α-quartz SiO2(10-10) with 7.6 vicinal silanols per nm², after replacing 0.8 OH per nm² by F, reaction OH(surface) + HF(g) → F(surface) + H2O(g), 1.31 nm² cell | HSE06//r²SCAN+rVV10 (remark: not checked against measurements) | mean reaction energy (from zero up to this coverage) -0.17 eV